At the DFT-HSE06 level, Si on the Ga site adjacent to Li on the Zn site ($\mathrm{Si_{Ga}}$–$\mathrm{Li_{Zn}}$) in monoclinic IGZO [P2/m, No. 10] (Ga and Zn ordered in rows, charge +1, spin 1/2, about C1 symmetry, nucleus: Si with 4 O at 1.64 to 1.68 Å, part of the defect, 5.08 Å from the atom with the most spin) shows a net spin within the atom's Voronoi cell of 0.000 electrons.
At the PBEsol ΔSCF on r2SCAN+rVV10 geometries level, an O atom (in a molecule with no bond to the surface; bonded to H and C; accepting an H bond from O, donating an H bond to O) of intact adsorbed EtOH on amorphous SiO$_2$ with 4.1 OH groups/nm² (adsorbed at a surface density of 0.69 × 10¹⁴ per cm²) (remark: its lab check passed, but had no case like this; one small patch, and a learned potential made the glass; the surface is metastable, as it has a lower form) shows an O 1s core ionization energy (relative to the vacuum level of the surface with no adsorbate, calibrated using one experimental peak) of 538.58 eV and an O 1s relative binding energy (substrate line set to zero) of 0.42 eV.